{"formula": "MgScCuZn", "sg": "F-43m", "xc": "DFT (LDA)", "D(E) averaged from about 0.2 eV below to about 0.2 eV above E_F [states/eV per atom]": 0.547, "average electron speed at the Fermi level [10⁵ m/s]": 5.244}
{"formula": "CoNiGe", "sg": "Pmc2_1", "xc": "HISS", "D(E) averaged from about 0.4 eV below to about 0.4 eV above E_F [states/eV per atom]": 0.382}
{"formula": "ordered Ga0.5Al0.5P", "sg": "P2_1/m", "case": "(0 0 1)-oriented surface, film thickness 19.3 Å", "xc": "DFT (LDA)", "ionization energy [eV]": 4.97}
{"formula": "Ni4CuIn", "sg": "F-43m", "case": "neutral V_{In}, 24-atom host supercell, chemical potentials taken from the elemental phases", "xc": "DFT-PBEsol", "remark": "not the ground state; doubtful", "energy of formation [eV]": 2.99}
{"formula": "ScZr4In", "sg": "Cmmm", "case": "(0 1 0)-oriented surface, film thickness 21.2 Å", "xc": "HISS", "work function Φ [eV]": 3.90}
{"formula": "Mg2MnBr6", "sg": "P-31m", "xc": "DFT (LDA)", "net magnetic moment μ [Bohr magnetons per atom]": 0.56}
{"formula": "Mn3Ge", "sg": "P6_3/mmc", "case": "(10-11)-oriented surface, film thickness 6.0 Å", "xc": "DFT-PBEsol", "remark": "doubtful", "⟨d_NN⟩ [Å]": 2.445, "slab thickness d between the centres of the outermost atoms [Å]": 5.324, "shortest interatomic distance [Å]": 2.410}
{"formula": "ScTeI", "case": "S_{Te} in a sheet, 1 in every 12 substituted", "xc": "HISS", "remark": "doubtful", "ionization energy [eV]": 6.04}
{"formula": "Ba2Cu2BiS5", "sg": "C2/m", "case": "(0 1 0)-oriented surface, film thickness 6.0 Å", "xc": "DFT-HSE06", "work function Φ [eV]": 4.33}
{"formula": "Hf2IrGa3", "sg": "R-3m", "xc": "DFT-PBEsol", "theoretical E_gap [eV]": 0.00}
{"formula": "Ti2TaNbC4", "sg": "Pmm2", "case": "N substituting for C (site 4 of 4), 1 in 16", "xc": "HSE12s", "D(E) averaged from about 0.4 eV below to about 0.4 eV above E_F [states/eV per atom]": 0.222}
{"formula": "Cs2AuCdO", "sg": "P2_1/m", "xc": "DFT-r2SCAN", "cell parameter a [Å]": 7.472, "b-axis lattice constant [Å]": 4.891, "c lattice constant [Å]": 8.955, "calculated density [g/cm³]": 6.239, "⟨d_NN⟩ [Å]": 2.553, "lattice angle β of the conventional cell [degrees]": 106.0}
{"formula": "NbTeBr3", "sg": "P2/c", "case": "neutral Nb_{Te}, 40 atoms per supercell", "xc": "DFT (LDA)", "remark": "doubtful: the moment doesn't fit the electron count, so bands are partly filled on this k-mesh", "total magnetization of the cell [μB]": 0.782, "largest atomic spin magnetic moment [μB]": 0.324}
{"formula": "ordered CdGe0.5Si0.5P2", "sg": "I-4", "xc": "r2SCAN+rVV10", "cell volume per atom [A^3/atom]": 21.7}
{"formula": "KHBr2", "sg": "I4/mcm", "xc": "DFT-r2SCAN", "theoretical E_gap [eV]": 5.21}
{"formula": "MgHfRhGa", "sg": "F-43m", "case": "neutral H_{i}, 32-atom host supercell, chemical potentials taken from the elemental phases", "xc": "DFT-HSE06", "remark": "doubtful: it includes the strain energy of another functional's geometry", "energy of formation [eV]": -0.08}